Calculated properties

ωB97M-V//ωB97X-D3(BJ) predicts that the gas-phase dissociative electron attachment e⁻ + GeH3(vinyl) → GeH2(vinyl) + H⁻ (remark: not checked against measurements) has a thermochemical threshold energy at 0 K of 2.73 eV.

PBE0-D3(BJ)//ωB97X-D3(BJ) predicts that the gas-phase ion-pair formation e⁻ + WCp2 → WCp⁺ + Cp⁻ + e⁻ (remark: not checked against measurements; a ground state's spin is unsure) has a thermochemical threshold energy at 0 K of 10.33 eV.

CCSD(T)//ωB97X-D3(BJ) gives the gas-phase ion-pair formation e⁻ + MoMeF2 → MoF2⁻ + CH3⁺ + e⁻ (remark: not checked against measurements; a ground state's spin is unsure) a thermochemical threshold energy at 0 K of 10.98 eV.

PBE0-D3(BJ)//ωB97X-D3(BJ) gives the gas-phase ion-pair process e⁻ + AsH(CF3) → AsH⁺ + CF3⁻ + e⁻ (remark: not checked against measurements) a thermochemical threshold energy at 0 K of 10.57 eV.

r2SCAN-D4//ωB97X-D3(BJ) predicts that the gas-phase dissociative ionization e⁻ + APTES → CH3CH2OSi(O)(OCH2CH3)CH2CH2CH2NH2 + C2H5⁺ + 2 e⁻ (parent molecule: (3-aminopropyl)triethoxysilane) (remark: not checked against measurements) has a thermochemical threshold energy at 0 K of 11.68 eV.

ωB97M-V//ωB97X-D3(BJ) predicts that the gas-phase ion-pair formation e⁻ + Ru(allyl)2(CO) → Ru(allyl)2⁻ + CO⁺ + e⁻ (remark: not checked against measurements) has a thermochemical threshold energy at 0 K of 14.79 eV.

r2SCAN-D4//ωB97X-D3(BJ) predicts that the gas-phase ion-pair process e⁻ + Co(SiCl3)(CO)4 → Co(CO)4⁺ + SiCl3⁻ + e⁻ (remark: not checked against measurements; the double hybrid and the other functionals disagree; a ground state's spin is unsure) has a thermochemical threshold energy at 0 K of 8.00 eV.

r2SCAN-D4//ωB97X-D3(BJ) gives the gas-phase dissociative electron attachment e⁻ + AlMeCl → AlCl⁻ + CH3 (remark: not checked against measurements) a thermochemical threshold energy at 0 K of 1.28 eV.

r2SCAN-D4//ωB97X-D3(BJ) gives dissociative ionization of gas-phase Ru(O)H by electron impact to give RuO⁺ + H + 2e⁻ (remark: not checked against measurements; a ground state's spin is unsure) a thermochemical threshold energy at 0 K of 11.95 eV.

r2SCAN-D4//ωB97X-D3(BJ) predicts that the gas-phase dissociative electron attachment e⁻ + 1-C6H12 → CH2CHCH2CH2CH2 + CH3⁻ (parent molecule: 1-hexene) (remark: not checked against measurements) has a thermochemical threshold energy at 0 K of 3.52 eV.

ωB97M-V//ωB97X-D3(BJ) gives the gas-phase dissociative electron attachment e⁻ + ScFCl2 → ScCl2 + F⁻ (remark: not checked against measurements; unsure, as CCSD(T) disagrees) a thermochemical threshold energy at 0 K of 3.34 eV.

CCSD(T)//ωB97X-D3(BJ) predicts that the GeHF2 + Cl⁺ + 2e⁻ channel in the electron ionization of gas-phase GeHF2Cl (remark: not checked against measurements) has a thermochemical threshold energy at 0 K of 17.07 eV.